[the study of a defect (r2SCAN, along one configuration coordinate)] ZnH2C4O4 (space group C2/c, #15), C-site vanadium: width of the defect's emission band at half its height, at 300 K = 0.57 eV, defect's Huang-Rhys factor = 8.2
[the study of a defect (r2SCAN, along one configuration coordinate)] marcasite FeTe2 (space group Pnnm, #58), Fe-site Ag: width of the defect's emission band at half its height, at 300 K = 0.12 eV
[the study of a defect (r2SCAN, along one configuration coordinate)] zinc-blende AlP (space group F-43m), Ni on Al's site: width of the defect's emission band at half its height, at 300 K = 0.26 eV, defect's Huang-Rhys factor = 5.3
[the study of a defect (r2SCAN, along one configuration coordinate)] wurtzite AlN, Al-site Hg: width of the defect's emission band at half its height, at 300 K = 0.46 eV, defect's Huang-Rhys factor = 5.2